{"formula": "La2FeIr4Si3", "sg": "P-4m2", "xc": "PBEsol", "remark": "not the ground state; without LO-TO splitting", "top optical phonon [cm-1]": 429}
{"formula": "trigonal NbWZr2S8", "sg": "P3m1", "case": "at 1 GPa", "xc": "r²SCAN+D3(BJ)", "theoretical band gap [eV]": 0.0}
{"formula": "Al2TiO5", "sg": "Pnnm", "case": "+2% biaxial strain in the (010) plane", "xc": "PBEsol", "volume [Å³/atom]": 12}
{"formula": "tetrataenite (NiFe)", "case": "+0.75% uniaxial strain along [110]", "xc": "PBEsol", "remark": "without LO-TO splitting", "top optical phonon [cm-1]": 301}
{"formula": "rhombohedral SrGe2P2", "sg": "R-3m", "case": "+0.75% uniaxial strain along [0001]", "xc": "rev-vdW-DF2", "density of states within about 0.2 eV of the Fermi level [states/eV per atom]": 0.051, "energy relative to the unstrained cell [meV/atom]": 0.199, "uniaxial stress, positive in tension [GPa]": 0.455}
{"formula": "orthorhombic perovskite SrMoO3", "sg": "Imma", "experimental value": "SrMoO3 (perovskite, Pm-3m): density = 6.12 g/cm³ (from unit-cell volume)", "xc": "r²SCAN", "lattice constant a [Å]": 5.615, "lattice constant b [Å]": 7.940, "lattice constant c [Å]": 5.617, "density [g/cm³]": 6.141, "mean distance to the nearest neighbour [Å]": 2.139}
{"formula": "Ti3Mo4", "sg": "I4/mmm", "case": "at 2.5 GPa", "xc": "r²SCAN", "change in volume [%]": -1.347}
{"formula": "Ga2Te5", "sg": "I4/m", "case": "+2.25% shear strain between [001] and [100]", "xc": "HSE06", "mean distance to the nearest neighbour [Å]": 2.698, "shortest distance from Ga to its first shell of neighbours [Å]": 2.645, "longest distance from Ga to its first shell of neighbours [Å]": 2.650}
{"formula": "orthorhombic S8O", "sg": "Pca2_1", "case": "at 6 GPa", "xc": "GW (G0W0 from r²SCAN)", "theoretical band gap [eV]": 3.1}
{"formula": "rhombohedral TlHF2", "sg": "R-3m", "xc": "SevenNet-0 (machine-learned potential)", "shear modulus (Hill average) [GPa]": 3.48, "Young's modulus (Hill average) [GPa]": 9.87, "elastic constant C11 [GPa]": 25.28, "elastic constant C12 [GPa]": 14.55, "elastic constant C13 [GPa]": 17.07, "elastic constant C33 [GPa]": 30.57}
{"formula": "orthorhombic Nb2Se5", "sg": "Pmmn", "xc": "r²SCAN+rVV10", "mean electron mass [m_e]": 0.51}
{"formula": "monoclinic Ag2PbSiSe2Te2", "sg": "C2", "xc": "HSEsol", "theoretical band gap [eV]": 1.3}
{"formula": "monoclinic ordered GeSe0.25Te0.75", "sg": "Pm", "case": "-0.8% uniaxial strain along [100]", "xc": "GW (G0W0 from HSE06)", "theoretical smallest direct gap [eV]": 0.469}
{"formula": "1T-Sc2CCl2", "xc": "HSE06+D3(BJ)", "mean electron mass [m_e]": 0.55}
{"formula": "AuNi2InSn4", "sg": "P-3m1", "case": "+1% biaxial strain in the (11-20) plane, other dimensions held", "xc": "r²SCAN", "theoretical band gap [eV]": 0.0}
{"formula": "orthorhombic Pb2Zn6Se4Te3S", "sg": "Fmm2", "xc": "HSE06", "volume [Å³/atom]": 28}
{"formula": "epsilon-TaN", "sg": "P-62m", "case": "+2% uniaxial strain along [1-100]", "experimental value": "unstrained TaN (ε, hexagonal, P-62m): band gap = 0 eV (a metal, no gap)", "xc": "HSE06", "theoretical band gap [eV]": 0.0}
{"formula": "orthorhombic PtNi", "sg": "Pmmn", "case": "-1% uniaxial strain along [001]", "xc": "PBEsol+DMFT", "largest lasting moment of a d shell in the paramagnet [μB]": 0.341, "largest instantaneous moment of a d shell [μB]": 1.060, "mass enhancement of the quasiparticles": 1.695}
{"formula": "Mo4GaTe4Se4", "sg": "F-43m", "case": "-1.5% biaxial strain in the (001) plane", "xc": "PBEsol", "remark": "doubtful: the smearing may have much effect on the result", "spin polarisation near the Fermi level [%]": -4.50, "largest spin moment on one atom [μB]": 0.117}
{"formula": "triclinic Rb2Sb2TeSe3", "sg": "P1", "xc": "MACE-MPA-0 (machine-learned potential)", "remark": "without LO-TO splitting", "top optical phonon [cm-1]": 203}
{"formula": "Au4Pd4Ge", "sg": "I4/mmm", "xc": "r²SCAN", "bulk modulus [GPa]": 150}
{"formula": "Mo7Co6", "sg": "R-3m", "xc": "HSE06", "density of states within about 0.4 eV of the Fermi level [states/eV per atom]": 0.580}
{"formula": "monoclinic MoSeTe", "sg": "Cm", "xc": "r²SCAN+rVV10", "volume [Å³/atom]": 23}
{"formula": "orthorhombic VRhCoIr", "sg": "Pmmm", "case": "-0.8% biaxial strain in the (001) plane", "xc": "PET-OMat-S (machine-learned potential)", "volume [Å³/atom]": 13}
{"formula": "Sb4SSeTe4", "case": "nanosheet", "xc": "revTPSS", "remark": "doubtful", "electron affinity [eV]": 4.2}
{"formula": "Cr8N", "sg": "P42/mnm", "xc": "r²SCAN", "elastic constant C33 [GPa]": 504.2, "elastic constant C44 [GPa]": 118.0, "Poisson's ratio (Hill average)": 0.303, "longitudinal speed of sound in a polycrystal [km/s]": 7.825, "transverse speed of sound in a polycrystal [km/s]": 4.159, "elastic Debye temperature [K]": 625.8}
{"formula": "monoclinic GeGa2S4", "sg": "C2/m", "xc": "PET-MAD-S 1.6 (machine-learned potential)", "bulk modulus [GPa]": 20}
{"formula": "tetragonal MgVCo4Ga2", "sg": "P4/mmm", "xc": "vdW-DF-cx", "reflectance at 589 nm [%]": 59.02, "refractive index at 589 nm": 4.101, "extinction coefficient at 589 nm": 3.743, "refractive index at 193 nm": 1.695, "extinction coefficient at 193 nm": 1.948}
{"formula": "rhombohedral Cd4HgSTe4", "sg": "R3m", "xc": "HSE06", "theoretical smallest direct gap [eV]": 0.716, "hole mass (harmonic mean over directions) [m_e]": 0.182}
{"formula": "orthorhombic Pb2ZrSnO6", "sg": "Pmm2", "case": "+1% biaxial strain in the (001) plane", "xc": "PBEsol", "theoretical smallest direct gap [eV]": 2.675}
{"formula": "V6WFe", "sg": "P4/mmm", "xc": "RPA@r²SCAN", "energy of formation [eV/atom]": -0.1}
{"formula": "trigonal Hf3SSe2Te3", "sg": "P3m1", "case": "+1.6% biaxial strain in the (0001) plane", "xc": "TPSS", "density of states within about 0.2 eV of the Fermi level [states/eV per atom]": 0.193}